HSE06 gives Ti2CB (P-3m1, no. 164) a computed band gap of 0.0 eV. HSE06 predicts that PbSiO3 (Pm-3m, no. 221) has a density of 9.284 g/cm³, a mean distance to the nearest neighbour of 2.003 Å, a lattice constant a of 3.700 Å and a mean distance from the Pb site to its 12 nearest neighbours of 2.617 Å. In the lab, PbSiO3 (P2/c) shows a density of 6.49 g/cm³ (crystalline). rVV10 predicts that TiSn2Se6 (C2/m) has a bulk modulus of 36 GPa. PBEsol predicts that RbC2N2Br (C2/m, no. 12) has a density of 2.114 g/cm³, a mean distance to the nearest neighbour of 1.630 Å, a lattice constant a of 7.899 Å, a lattice constant b of 4.633 Å, a lattice constant c of 9.529 Å and a β of the conventional cell of 101.6 °. r2SCAN predicts that Nb3Rh (Fm-3m, no. 225) has a formation energy of -0.2 eV/atom. PBEsol gives Sc3Ir2Ni (Cmmm, no. 65) (remark: without LO-TO splitting) a highest zone-center phonon frequency of 288 cm-1. r2SCAN predicts that Hg3S2Se (Imm2, no. 44) (lattice parameters set to Cd3S2Se values) has a mean distance to the nearest neighbour of 2.562 Å and a mean distance from the Hg site to its 4 nearest neighbours of 2.583 Å. rVV10 predicts that W2SnSe3S2Te (Cm) has a density of states within about 0.4 eV of the Fermi level of 0.293 states/eV per atom and an energy of mixing from W2SnS5Te and W2SnSe5Te in the Cm structure of -2.264 meV/atom. PBEsol gives Zr2AgAl3 (R-3m, no. 166) a computed band gap of 0.0 eV. vdW-DF3-opt1 predicts that Li2ClI (I-42d, no. 122) (+1.5% biaxial strain parallel to (001)) has a volume of 26 Å³/atom. r²SCAN+SOC predicts that Al2Ga3N4P (Imm2, no. 44) has a formation energy of -0.8 eV/atom. HSE06+D3(BJ) predicts that GeSnS2Se2 (Cm, no. 8) has a computed band gap of 1.1 eV.